Simulation summary

With r2SCAN on r2SCAN+rVV10 geometries, we obtain for a surface Al atom (bonded to 3 N, and to Cl of the adsorbate; 0.1 Å above the adsorbate-free surface's top heavy atom) beside the adsorbed product of the step MoO2Cl2 → MoO2Cl* + Cl* on bare AlN(10-10) (coverage 1.08 per nm²) (remark: the product may have lower forms) a Q<sub>Bader</sub> of Al (ground state) of 2.40 e and a Bader charge of Al with the core hole (hole charge included) of 2.65 e.
Calculations on an In atom (bonded to 5 O and 1 H; to 6 O without the defect; 1.88 Å from the defect) at an O vacancy holding two H (charge 0; as two H on metals; the missing O was bonded to 1 In, 1 Ga and 2 Zn; nearest metals Ga at 1.8 Å, Zn at 2.0 Å, In at 2.2 Å, Zn at 2.3 Å and In at 3.6 Å) in amorphous InGaZnO<sub>4</sub> generated with a cooling rate of 270 K/ps with HSE06 on r2SCAN geometries (remark: such values missed their lab check, which had only other elements; a learned potential made the glass) yield a C_Q (e²qQ/h) of ¹¹⁵In of -90 MHz.
With ωB97M-V//ωB97X-D3(BJ), we obtain for the gas-phase dissociation dmp⁻ → CH2NMe2⁻ + C2H4 (parent molecule: 3-dimethylaminopropyl radical) (remark: not checked against measurements) a dissociation energy (T = 0 K) of 0.96 eV.
Calculations on SiH<sub>4</sub> on the clean WC(0001) surface, W-terminated (adsorbed as the whole molecule, 1.14 per square nanometre) with vdW-DF2 (remark: the same calculation in r2SCAN+rVV10 missed its lab check; at best metastable, as a reacted form is lower in r2SCAN+rVV10) yield a ΔE<sub>ads</sub> (negative means binding) of -1.55 eV.
Calculations on the etch step (*Ge)2(*GeCl)SiCl + HCl(g) → (*Ge)2SiCl2 + *GeHCl (HCl breaking the Si-Ge dimer bond) on Si<sub>0.5</sub>Ge<sub>0.5</sub>(100)(2×1) with two Cl per dimer (one on each atom) (Si site, starting coordination 1 Cl (2.04 Å) + 3 Ge (2.38, 2.39, 2.46 Å), rupture of the 2.46 Å bond, lateral cell area 1.22 nm²) with HSE06-D3(BJ)//r2SCAN+rVV10 (remark: not checked against measurements; one random arrangement of the alloy) yield a binding energy of the reactant to the surface (negative if bound) of -0.18 eV and an energy of reaction (infinitely separated reactants to product) of -0.11 eV.
With CCSD(T)//ωB97X-D3(BJ), we obtain for gaseous Sc(SH)2 (name: bis(sulfanyl)scandium) (remark: not checked against measurements) a vertical ionization potential of 7.11 eV, an adiabatic ionization energy of 6.71 eV, an E(neutral) − E(anion) with both at the neutral equilibrium geometry of 1.53 eV, an adiabatic electron affinity E<sub>ea</sub> of 1.59 eV and a VDE of the anion of 1.60 eV.
Calculations on H transfer from NH<sub>3</sub>* to hfac* to form Hhfac* and NH<sub>2</sub>* on the Ir(211) surface (Hhfac: hexafluoroacetylacetone (enol), hfac: hexafluoroacetylacetonate) with harmonic transition-state theory on RPBE//rev-vdW-DF2 (remark: a lower minimum lies just before the saddle) yield a log10 of the forward rate constant in site⁻¹ s⁻¹ at 200 °C and unit coverages of 0.4, a log10 of the forward rate constant in site⁻¹ s⁻¹ at 300 °C and unit coverages of 2.4 and a log10 of the forward rate constant in site⁻¹ s⁻¹ at 400 °C and unit coverages of 3.9.
Calculations on the gas-phase reaction GaEt3 + HF → GaEt2F + C2H6 with r2SCAN-D4//PBE0-D3(BJ) yield a heat of reaction at 298 K (ΔH, negative if exothermic) of -136.7 kJ/mol.
With harmonic transition-state theory on rev-vdW-DF2, we obtain for the dissociation of adsorbed HCOOH to adsorbed HCO and OH on the Ru(0001) surface with CO preadsorbed at a coverage of 9.8 nm⁻² (simulation cell of 1.02 nm² in the surface plane) (remark: this method missed its lab check on clean surfaces' barriers; the barrier may be too high, as the path starts above the reactants' lowest state) a log10(k<sub>f</sub>/s⁻¹) at 200 °C of 1.2, a log10(k<sub>f</sub>/s⁻¹) at 300 °C of 3.0, a log10(k<sub>f</sub>/s⁻¹) at 400 °C of 4.4 and a log10 k<sub>b</sub> (s⁻¹ per site, unit coverages) at 300 °C of 2.9.
With DFT (LDA), we obtain for zb-Al<sub>0.75</sub>Sc<sub>0.25</sub>N:In with In on 2.08% of cation sites (0 GPa, Al<sub>35</sub>Sc<sub>12</sub>InN<sub>48</sub> quasirandom supercell, single configuration) (remark: not checked against measurements) a total energy difference with respect to the wurtzite phase of 94.9 meV per formula unit.
Calculations on HfCl4 adsorbed on a full inhibitor layer of hexafluoroacetylacetone (enol) (bound by Hhfac + NH2* → C5HO2F6* + NH3; 1.7 per nm²), less one molecule per cell, on a-Si<sub>3</sub>N<sub>4</sub> slab terminated by NH<sub>2</sub> (4.3 nm⁻²) and NH (4.3 nm⁻²) (lateral cell area: 1.16 nm²) with HSE06-D3(BJ)//r2SCAN+rVV10 (remark: not checked against measurements; one patch of a glass that a learned potential made; the slab has a lower form) yield an energy change on adsorption of the intact molecule (negative if bound) of -2.07 eV.
With transition-state theory on optB88-vdW//r2SCAN+rVV10, we obtain for the reaction Ru(tmm)(CO)3 → C7H5O3Ru* + H* (by C-H scission; Ru(tmm)(CO)3 = tricarbonyl(trimethylenemethane)ruthenium) at a full inhibitor layer of 3-hexyne (bound by hexyne → C6H9* + ½ H2; 3.4 per nm²) on clean W(110) (1.48 nm² supercell, gas pressure 10 Pa) (remark: not checked against measurements; the top may be a constrained point on the way into the layer; with estimated vibrations) a base-10 logarithm of the unimolecular rate constant from the adsorbed state in s⁻¹ at 250 °C of -19.1.
With B2GP-PLYP-D3(BJ)//ωB97X-D3(BJ), we obtain for the vapor-phase elimination of atomic F from GeF<sub>4</sub> to give GeF<sub>3</sub> (remark: not checked against measurements) a bond dissociation energy at 0 K of 5.28 eV.
With ωB97M-V//ωB97X-D3(BJ), we obtain for the gas-phase dissociation AlH2(SMe)⁻ → AlH(SMe) + H⁻ (remark: not checked against measurements) a dissociation energy (T = 0 K) of 3.15 eV.
With hybrid DFT (HSE06), we obtain for near-interfacial oxygen vacancy in the SiO<sub>2</sub>/Si(001) system (distance to interface 2 = 3.9 Å, in a-SiO<sub>2</sub>, Si coordination number 2) (remark: one site in one model) a total spin moment in charge state 0 of 0.00 Bohr magnetons and a shortest Si-Si distance across the vacancy in charge state 0 of 2.48 Å.
With r2SCAN + Boltzmann transport with a constant mean free path, we obtain for the scandium nickel phosphide ScNiP (Pnma) (after r2SCAN structural relaxation, unit cell with b < a < c) (remark: not checked against measurements; its Fermi surface is small, so slight doping could change this greatly) an orbital MR (B ⊥ I, Bλ = 100 T nm, three-axis average) of 7.2 %, an orbital MR (B ⊥ I, Bλ = 1000 T nm, three-axis average) of 230 %, a longitudinal orbital magnetoresistance Δρ/ρ at Bℓ = 100 T nm, averaged over three axes of 1.4 % and a longitudinal orbital magnetoresistance Δρ/ρ at Bℓ = 1000 T nm, averaged over three axes of 19 %.
Calculations on the gas-phase reaction CoF2 → CoF + F with r2SCAN-D4//PBE0-D3(BJ) (remark: the program warned about an electronic state) yield a ΔH<sub>rxn</sub> at 298 K of 528.8 kJ/mol.
Calculations on CH<sub>3</sub>C(O)CHC(CH<sub>2</sub>)O* -> CH<sub>2</sub>C(O)CHC(CH<sub>2</sub>)O* + H* on PtSi(011) with Si termination, in the b < a < c setting with RPBE//rev-vdW-DF2 (remark: the barrier may be too low, as DFT didn't follow the whole path) yield a forward activation barrier from the adsorbed reactant of 0.80 eV.
With DFT (r2SCAN), we obtain for an In atom (bonded to 6 O; 3.65 Å from the defect) at an O vacancy holding one H (charge -1; as H on metal; the missing O was bonded to 2 In and 2 Ga; nearest metals Ga at 1.8 Å, Ga at 2.2 Å, In at 2.3 Å, In at 2.3 Å and Ga at 3.4 Å) in amorphous InGaZnO_x (In/Ga/Zn molar ratio 4/1/1) (remark: not checked against measurements; a learned potential made the glass; the structure isn't a minimum in HSE06; it may ionize in a larger cell; metals trap two of the electrons, and in HSE06 such forms are almost never as stable as charge +1; without the cell's charged background, about 0.2 eV higher per unit of positive charge; with the core hole its sign may differ) an initial-state ΔBE(In 1s) vs. the In mean in the defect-free film of -0.26 eV and an In 1s binding energy shift in the initial-state approximation, relative to the same atom without the defect of 0.08 eV.
With ωB97M-V/SMD//B3LYP-D4 with no outer waters and a literature proton hydration energy, we obtain for the reaction [Al(C<sub>4</sub>H<sub>5</sub>O<sub>6</sub>)(H<sub>2</sub>O)<sub>4</sub>]²⁺ ⇌ [Al(C<sub>4</sub>H<sub>4</sub>O<sub>6</sub>)(H<sub>2</sub>O)<sub>4</sub>]⁺ + H⁺ in aqueous solution (ligand, in any protonation state: L-tartrate) (remark: this method missed its lab check; the method's mean absolute error on like measurements is 4.1 log units) a pK_a at 25 °C of -5.8 and a Δ<sub>r</sub>G⦵(25 °C) of -33.3 kJ/mol.
Calculations on the reaction Mo(PhEt)2(g) + 22 CH3CH(CH3)OH(g) → Mo(s) + 22 CH3C(CH3)O(g) + 16 CH4(g) (PhEt: ethylbenzene) with ωB97M(2) with measured sublimation enthalpies (remark: the same calculation in ωB97M-V missed its lab check) yield a ΔH<sub>r</sub> at 298 K of -1.30 eV.
With r2SCAN+rVV10, we obtain for Mo_5 cluster adsorbed on Al(111) (energetically preferred 3D or upright adsorption geometry) a shortest Mo-Mo distance in the cluster of 2.30 Å, a shortest interatomic distance to Al in the surface of 2.52 Å, a net spin magnetisation of the cluster by Hirshfeld partitioning of 0.0 Bohr magnetons and an E<sub>adh</sub> (vs. isolated cluster at its as-adsorbed geometry, positive if bound) of 10.45 eV.
Calculations on the 8-formula-unit SrTiO<sub>3</sub> perovskite supercell with 4 Ca substituted for Sr (one quasi-random cell, (001) film clamped to the lattice of SrRuO3, space group Pm, pseudocubic axes a ≤ b, single domain at 0 K and fixed strain) with DFT (PBEsol) (remark: the same calculation in r2SCAN+rVV10 missed its lab check; the perovskite cell's tilts and polarity may come from its cation order; for one orientation of the dopants; the cell is polar, so this may be a frozen ferroelectric's response; omits the quantum motion that keeps real SrTiO3 non-polar) yield a mean zero-frequency dielectric permittivity ε(0) of 83.0, a total (electronic + ionic) out-of-plane dielectric constant of 96.9, a static dielectric constant along a of 39.8, a static relative permittivity along the b axis of 112 and a zero-frequency relative permittivity for E ∥ c of 96.9.
With PBEsol on rescaled r2SCAN geometries (VASP), we obtain for Mg_Ga at the (111) CTB in GaAs (gallium monoarsenide) (F-43m) (polar rotation twin boundary, defect charge -1, with respect to the same defect in the bulk on the lower-energy side) (remark: not checked against measurements; uncertain by about 0.005 eV from the potential step across the fault) a relative energy of the site in a hexagonally stacked layer 1.2 Å from the fault centre towards the anion-terminated face of -0.022 eV and a site energy at 2.0 Å from the fault center toward the cation face (cubic stacking) of -0.013 eV.
Calculations on Pt3Al (P4/mbm) (r2SCAN structure) with PBEsol + Boltzmann transport with a constant mean free path (remark: the same calculation in r2SCAN missed its lab check; the mean Hall coefficient's sign depends on the scattering that is assumed) yield an ordinary Hall effect (OHE) coefficient in a weak a-axis magnetic field at 295 K (negative for electrons) of -2.08 ×10⁻¹⁰ m³/C, an initial slope dρ_H/dB of the ordinary Hall resistivity at 295 K for B ∥ c (negative if electron-like) of 1.19 ×10⁻¹⁰ m³/C and an ordinary Hall coefficient R<sub>0</sub> in the weak-field limit at 295 K, averaged over directions (negative for electron-like carriers) of -0.985 ×10⁻¹⁰ m³/C.
With r2SCAN+rVV10, we obtain for the etch step (*Si)2(*SiH)Si(CH3) + HCl(g) → (*Si)2SiCl(CH3) + *SiH2 (HCl breaking the Si-Si dimer bond) on Si(100)-(2×1):H with one H per dimer atom (periodic slab with a lateral area of 1.18 nm²) a Si-Cl distance at the transition state (a bond that the reaction forms) of 3.20 Å, a Si-H distance at the transition state (a bond that the reaction forms) of 1.72 Å, a scissile Cl–H bond length in the transition structure of 1.89 Å, a TS bond distance of the Si–Si bond cleaved in the reaction of 2.90 Å and a lower bound on the imaginary frequency of the transition state of 621 cm-1.
With ωB97M-V/C-PCM//B3LYP-D4 with no outer waters, we obtain for the ligand-exchange equilibrium [Mo(OH)<sub>4</sub>(H<sub>2</sub>O)<sub>2</sub>] + HF ⇌ [MoF(OH)<sub>3</sub>(H<sub>2</sub>O)<sub>2</sub>] + H<sub>2</sub>O in water (remark: not checked against measurements, and ωB97M-V/SMD's mean absolute error on binding constants is 8.1 log units) a decimal logarithm of the equilibrium constant K at 25 °C of 8.5.
With DFT (r2SCAN), we obtain for an In atom (bonded to 6 O; 2.58 Å from the defect) at interstitial H (charge -1; as a hydroxyl; nearest metals In at 2.4 Å, In at 2.6 Å, In at 2.7 Å, In at 2.8 Å and Ga at 3.1 Å) in amorphous InGaO_x (In/Ga = 2/1) (remark: such values missed their lab check, which had only other elements; a learned potential made the glass; metals trap two of the electrons, and in HSE06 such forms are almost never as stable as charge +1) a C_Q (e²qQ/h) of ¹¹⁵In of 236 MHz and an asymmetry η<sub>Q</sub> of the quadrupole coupling tensor of 0.59.
With one-shot HSE06 on r2SCAN+rVV10 orbitals and geometries, we obtain for a free-standing (110) slab of polar orthorhombic (Pca21) HfO<sub>2</sub> with 8 cation layers (polar axis [001], NH<sub>3</sub>-covered surfaces (1 NH<sub>3</sub>/36 Å² each)) (remark: not checked against measurements; sensitive to the arrangement of H) an ionisation energy minus that of the adsorbate-free film (taken from the bulk valence band edge, mean of both sides) of 0.09 eV.
Calculations on the reaction [C2H3O2]* + RuCp2 → C5H5* + [C2H3O2]Ru(C5H5) (RuCp2 = bis(cyclopentadienyl)ruthenium) at a full inhibitor layer of acetic acid (bound by AcOH + OH* → C2H3O2* + H2O; 3.4 per nm²) on non-crystalline SiO<sub>2</sub> with 4.1 surface OH groups per square nanometer (1.45 nm² supercell, gas pressure 10 Pa) with transition-state theory on optB88-vdW//r2SCAN+rVV10 (remark: not checked against measurements; from a constrained structure, not a true saddle; one patch of a glass that a learned potential made; the separated products may be too high; the slab has a lower form; with estimated vibrations) yield a log10(r<sub>net</sub> / s⁻¹) per site at 150 °C, competing reactions neglected of -35.5, a log10(r<sub>net</sub> / s⁻¹) per site at 250 °C, competing reactions neglected of -28.9 and a log10(r<sub>net</sub> / s⁻¹) per site at 350 °C, competing reactions neglected of -24.4.
With LAK on r2SCAN geometries, we obtain for an O atom (neighbours Ga at 1.96 Å (which has 5 O), Zn at 2.10 Å (5 O), In at 2.13 Å (5 O), Ga at 2.20 Å (4 O); 1.94 Å from the defect) at an O vacancy (charge +1; the missing O was bonded to 1 In and 2 Ga; nearest metals Ga at 1.7 Å, Ga at 1.9 Å, In at 2.6 Å, Ga at 3.1 Å and Zn at 3.4 Å) in amorphous InGaZnO_x (In/Ga/Zn molar ratio 2/1/2) (remark: not checked against measurements; a learned potential made the glass; this form is never the stable one in HSE06) a ¹⁷O isotropic hfcc of -42.2 MHz, a smallest-magnitude principal component of the oxygen-17 hyperfine interaction of -32.0 MHz, a ¹⁷O HFC tensor principal value of intermediate magnitude of -32.3 MHz and a ¹⁷O hyperfine coupling A<sub>zz</sub> (largest-magnitude principal value) of -62.4 MHz.
With RPBE//r2SCAN+rVV10, we obtain for the reaction SiMe3(NMe2) → SiMe3* + NMe2* (dissociative adsorption) on bare m-WO<sub>3</sub>(001) (1.08 nm² slab cell) (remark: r2SCAN+rVV10 missed its lab check on barriers; the path was followed in a higher electronic state) a surface reaction barrier from the adsorbed reactant, E<sub>act</sub> of 1.81 eV, an E<sub>TS</sub> relative to separated reactants of 3.04 eV and an energetic span of the reaction path (largest rise from any state to a later one) of 3.04 eV.